Calculated properties

According to PBEsol+D3(BJ), AsGaO$_2$S (space group P4mm, No. 99) has a conduction-band effective mass of 0.25 m0. At the rVV10 level, C6H12N2PdS4 (space group P-1) (-3% biaxial strain in the (100) plane, other dimensions held) (remark: doubtful) shows a conduction-band effective mass of 6.30 m0.